DFT results

With hybrid DFT (HSE06), we obtain for Fe2 Mn3 Si3 (No. 193) an electronic density of states near the Fermi level (within about 0.4 eV) of 0.268 states/eV per atom, a spin polarisation of the electronic states near the Fermi level of -37.07 % and a largest atomic spin magnetic moment of 3.707 μB. With TM, we obtain for ordered W0.1875Mo0.8125 (No. 38) an electronic density of states near the Fermi level (within about 0.4 eV) of 0.632 states/eV per atom. Calculations on a Hg dopant on an In site in As4 B1 Ga2 In1 (No. 160) (1 of 4 replaced) with MS0 (remark: doubtful: it includes the strain energy of another functional's geometry) yield a ΔE_sub of 0.5 eV. Calculations on the (110) surface plane of Au1 Ca1 La1 Pd1 (No. 216) (slab thickness = 12.7 Å) with HSEsol+SOC yield a calculated band gap of 0.0 eV.